With WC, we obtain for CsCl-type CoSi a net magnetic moment of 0.26 μB/atom. Calculations on orthorhombic YMnNiGe2 in F222 with HSE06 yield a net magnetic moment of 0.88 μB/atom. Calculations on hcp Co in P63/mmc (+4.5% shear strain between [1-100] and [0001]) with AM05 yield a net magnetic moment of 1.61 μB/atom. As measured, unstrained Co (P63/mmc) has a saturation moment per atom of 1.716 μB (saturation value at 0 K). With HSE06, we obtain for WTi3N4 in Pmm2 a net magnetic moment of 0.25 μB/atom.